Within MACE-MPA-0 (machine-learned potential), Co2SrGeP [I4mm, No. 107] is found to have a bulk modulus of 71 GPa. ZnCd3STe3 [P3m1, No. 156] was studied in Stillinger-Weber (force field), where its bulk modulus equals 49 GPa. Within DFT-r2SCAN, ordered Al0.75Ga0.25N [Cm, No. 8] is found to have a bulk modulus of 209 GPa. Within DFT-PBEsol, SnSi6C [Pm, No. 6] is found to have a bulk modulus of 95 GPa. Within DFT-PBEsol, AlCuRh2 [P4/mmm, No. 123] is found to have a bulk modulus of 218 GPa. Within MACE-MPA-0 (machine-learned potential), CoPtAl5 [Cm] is found to have a bulk modulus of 118 GPa. BiNiLa [F-43m, No. 216] was studied in AM05, where its bulk modulus equals 79 GPa. Nb5TaTe6 [P-62m, No. 189] was studied in DFT-PBEsol, where its bulk modulus equals 134 GPa. BiSrBaSbO6 [Cm, No. 8] was studied in MACE-MPA-0 (machine-learned potential) (remark: doubtful: the cell is unstable against strain in DFT), where its bulk modulus equals 118 GPa. SnHgNa2SeS3 [P1, No. 1] was studied in DFT-PBEsol, where its bulk modulus equals 27 GPa. Co2LiNaO4 [R-3m, No. 166] (1 + 1 superlattice) was studied in PET-MAD-S 1.6+D3(BJ) (machine-learned potential), where its bulk modulus equals 154 GPa. Within DFT-PBEsol, In4AlAs5 [R3m] is found to have a bulk modulus of 58 GPa. Al2RuTi3N2 [P3m1, No. 156] was studied in PET-MAD-S 1.6 (machine-learned potential), where its bulk modulus equals 143 GPa. Within DFT-r2SCAN, GaCu2Ca3 [P4/mmm, No. 123] is found to have a bulk modulus of 42 GPa. Sc4Gd [I4/mmm, No. 139] was studied in DFT-PBEsol (remark: not the ground state), where its bulk modulus equals 50 GPa. Ba2Rh4Ga2AsP [Amm2] was studied in DFT-PBEsol, where its bulk modulus equals 72 GPa.